According to DFT (r2SCAN), Lu3AlO6 (R3) has a formation energy from the elements of -3.62 eV atom⁻¹.
According to DFT (r2SCAN), Al$_3$Pd$_2$Ru$_2$Sc (P$\bar{4}$m2) has a formation energy from the elements of -0.86 eV atom⁻¹.
According to r2SCAN+rVV10, AuTl$_2$SbSe$_3$ (P2$_1$3) has a formation energy from the elements of -0.24 eV atom⁻¹.
According to DFT (r2SCAN), Ru$_2$LiSi (Fm$\bar{3}$m) has a formation energy from the elements of -0.34 eV atom⁻¹.
At the r2SCAN+D4 level, Ra$_2$P$_2$PoS$_5$ (P$\bar{1}$) shows a formation energy from the elements of -1.22 eV atom⁻¹.
At the DFT (LDA) level, SrI$_2$ (C2/m) shows a formation energy from the elements of -1.67 eV atom⁻¹. Experimentally, SrI2 (orthorhombic, Pbca) has a formation enthalpy of -568 kJ/mol.
According to r2SCAN+rVV10, RaPtF6 (R-3m) has a formation energy from the elements of -2.68 eV atom⁻¹.
According to DFT (r2SCAN), YNi2O6 (P-31m) has a formation energy from the elements of -1.60 eV atom⁻¹.
According to r2SCAN+rVV10, HfLa$_2$N$_2$Te$_2$ (I4/mmm) has a formation energy from the elements of -1.87 eV atom⁻¹.
At the r2SCAN+D4 level, Pt$_3$V$_2$ (Pmm2) shows a formation energy from the elements of -0.61 eV atom⁻¹.
According to DFT (r2SCAN), TiMgLu$_2$O$_6$ (C2/m) has a formation energy from the elements of -3.47 eV atom⁻¹.
At the DFT-PBE level, orthorhombic holmium platinum silicide HoPt2Si (Pnma) shows a formation energy from the elements of -1.17 eV atom⁻¹.
According to r2SCAN+rVV10, ordered Cs$_{0.2}$K$_{0.8}$Br (Pmmn) has a formation energy from the elements of -1.98 eV atom⁻¹.
According to r2SCAN+U, FeCdMgO$_4$ (C2/c) has a formation energy from the elements of -1.83 eV atom⁻¹.
According to DFT (r2SCAN), Cr$_5$MnO$_{16}$ (P2$_1$/c) has a formation energy from the elements of -1.78 eV atom⁻¹.
At the r2SCAN+rVV10 level, Ni$_2$MgF$_6$ (P4$_2$/mnm) shows a formation energy from the elements of -2.80 eV atom⁻¹.